Simulation summary

Compound & System & Functional & Remark & Reaction threshold energy from thermochemistry at 0 K [eV] \\
\hline
electron-induced loss of a singly charged iodine cation from gas-phase CrO2I2 leaving neutral CrO2I and 2 free electrons & - & r2SCAN-D4//ωB97X-D3(BJ) & not checked against measurements; the double hybrid and the other functionals disagree; includes a large, rough spin-orbit shift & 12.59 \\
electron-induced loss of a singly charged oxygen cation from gas-phase CrO2F leaving neutral CrOF and 2 free electrons & - & r2SCAN-D4//ωB97X-D3(BJ) & not checked against measurements; the double hybrid and the other functionals disagree & 18.83 \\
the gas-phase dissociative electron attachment e⁻ + SiH3CH2SiH2Me → CH3SiH2CH2SiH2 + H⁻ & parent molecule: 1,3-disilabutane & PBE0-D3(BJ)//ωB97X-D3(BJ) & not checked against measurements & 3.10 \\
electron-induced loss of a singly charged hydrogen cation from gas-phase MoHCl3 leaving neutral MoCl3 and 2 free electrons & - & r2SCAN-D4//ωB97X-D3(BJ) & not checked against measurements & 16.11 \\
the gas-phase dissociative ionization e⁻ + HfF(OH)2 → HfF(OH) + OH⁺ + 2 e⁻ & - & B2GP-PLYP-D3(BJ)//ωB97X-D3(BJ) & not checked against measurements & 18.42 \\
gas-phase negative ion formation via e⁻ + TaClBr → TaBr⁻ + Cl & - & ωB97M-V//ωB97X-D3(BJ) & not checked against measurements; includes a large, rough spin-orbit shift; a ground state's spin is unsure & 3.67 \\
the gas-phase dissociative electron attachment e⁻ + Se(tBu)Cl → SeCl + tBu⁻ & - & B2GP-PLYP-D3(BJ)//ωB97X-D3(BJ) & not checked against measurements & 2.67 \\
gas-phase ion-pair formation e⁻ + PhNHMe → C6H6N⁺ (SMILES [NH]c1ccccc1) + CH3⁻ + e⁻ & parent molecule: N-methylaniline & PBE0-D3(BJ)//ωB97X-D3(BJ) & not checked against measurements & 11.21 \\
gas-phase dissociative ionization e⁻ + RhMe(CO) → Rh(CO) + CH3⁺ + 2 e⁻ & - & CCSD(T)//ωB97X-D3(BJ) & not checked against measurements; some of this molecule's thresholds have a large triples correction & 12.21 \\
gas-phase ion-pair formation e⁻ + Hf(NMe2) → Hf⁺ + NMe2⁻ + e⁻ & - & r2SCAN-D4//ωB97X-D3(BJ) & not checked against measurements; an atom's spin-orbit lowering may be too small & 9.99 \\
gas-phase ion-pair formation e⁻ + YCl2(OEt) → YCl(OEt)⁺ + Cl⁻ + e⁻ & - & B2GP-PLYP-D3(BJ)//ωB97X-D3(BJ) & not checked against measurements & 7.67 \\
the gas-phase dissociative electron attachment e⁻ + i-C3F7I → CF3CICF3⁻ + F & parent molecule: heptafluoro-2-iodopropane & PBE0-D3(BJ)//ωB97X-D3(BJ) & not checked against measurements & 1.57 \\
gas-phase dissociative ionization e⁻ + SiH3(Me-amd) → SiH2(Me-amd)⁺ + H + 2 e⁻ & Me-amd: N,N'-dimethylacetamidinato & CCSD(T)//ωB97X-D3(BJ) & not checked against measurements & 8.28 \\
gas-phase negative ion formation via e⁻ + Sn(O)H → SnO⁻ + H & - & PBE0-D3(BJ)//ωB97X-D3(BJ) & not checked against measurements & 0.15 \\
F⁻ + SnCl3⁺ ion-pair channel of gas-phase SnFCl3 under electron impact & - & B2GP-PLYP-D3(BJ)//ωB97X-D3(BJ) & not checked against measurements & 9.86 \\
Cl⁻ + CClBr2⁺ ion-pair channel of gas-phase CCl2Br2 under electron impact & - & B2GP-PLYP-D3(BJ)//ωB97X-D3(BJ) & not checked against measurements & 7.14 \\
gas-phase ion-pair formation e⁻ + TaMeCl3 → TaCl3⁺ + CH3⁻ + e⁻ & - & ωB97M-V//ωB97X-D3(BJ) & not checked against measurements & 10.43 \\
the gas-phase dissociative ionization e⁻ + Ni(CO)2 → Ni(CO)⁺ + CO + 2 e⁻ & - & CCSD(T)//ωB97X-D3(BJ) & not checked against measurements; a large triples correction & 9.64 \\
fragmentation of a free ReO molecule into atomic rhenium and the O⁻ anion upon electron capture & - & B2GP-PLYP-D3(BJ)//ωB97X-D3(BJ) & not checked against measurements; a ground state's spin is unsure; lacks the spin-orbit correction & 3.70 \\
gas-phase negative ion formation via e⁻ + CFBrI2 → CFBrI⁻ + I & - & B2GP-PLYP-D3(BJ)//ωB97X-D3(BJ) & not checked against measurements & -0.50 \\
gas-phase DEA channel V(CF3)Cl3 + e⁻ → VCl3 + CF3⁻ & - & ωB97M-V//ωB97X-D3(BJ) & not checked against measurements & -0.33 \\
gas-phase dissociative ionization e⁻ + SnCl3(NEt2) → SnCl3 + NEt2⁺ (rearranged) + 2 e⁻ & - & PBE0-D3(BJ)//ωB97X-D3(BJ) & not checked against measurements & 7.53 \\
the gas-phase ion-pair formation e⁻ + NbF5(NH3) → NbF5⁻ + NH3⁺ + e⁻ & - & PBE0-D3(BJ)//ωB97X-D3(BJ) & not checked against measurements & 9.36 \\
the gas-phase dissociative ionization e⁻ + HMe-amd → CH3NHC(CH3)NCH2⁺ + H + 2 e⁻ & parent molecule: N,N'-dimethylacetamidine & r2SCAN-D4//ωB97X-D3(BJ) & - & 9.24 \\
gas-phase dissociative electron attachment e⁻ + GeCl4(NMe3) → GeCl3(NMe3)⁻ (as loosely held pieces) + Cl & - & PBE0-D3(BJ)//ωB97X-D3(BJ) & not checked against measurements & 0.01 \\
gas-phase dissociative electron attachment e⁻ + SnMe3(iPr) → SnMe3⁻ + iPr & - & B2GP-PLYP-D3(BJ)//ωB97X-D3(BJ) & not checked against measurements & 1.08 \\
the gas-phase dissociative electron attachment e⁻ + ZnMe(OCH2CF3) → ZnMe⁻ + OCH2CF3 & - & B2GP-PLYP-D3(BJ)//ωB97X-D3(BJ) & not checked against measurements & 3.27 \\
gas-phase dissociative ionization e⁻ + PMe2(NCO) → PMe2 + NCO⁺ + 2 e⁻ & - & B2GP-PLYP-D3(BJ)//ωB97X-D3(BJ) & not checked against measurements & 15.66 \\
the gas-phase ion-pair formation e⁻ + Ir(acac)(cod) → Ir(acac)⁻ + cod⁺ + e⁻ & acac: acetylacetonato, cod: 1,5-cyclooctadiene & PBE0-D3(BJ)//ωB97X-D3(BJ) & not checked against measurements; a ground state's spin is unsure & 12.88 \\
the gas-phase ion-pair formation e⁻ + Si(nBu)F2 → SiF2⁻ + nBu⁺ (rearranged) + e⁻ & - & r2SCAN-D4//ωB97X-D3(BJ) & not checked against measurements & 8.37 \\
gas-phase negative ion formation via e⁻ + OsOCl → OsO + Cl⁻ & - & r2SCAN-D4//ωB97X-D3(BJ) & not checked against measurements; a ground state's spin is unsure; lacks the spin-orbit correction & 0.92 \\
gas-phase electron-impact dissociative ionization e + ZrClBr3 → ZrBr3⁺ + Cl + 2e & - & PBE0-D3(BJ)//ωB97X-D3(BJ) & not checked against measurements & 12.47 \\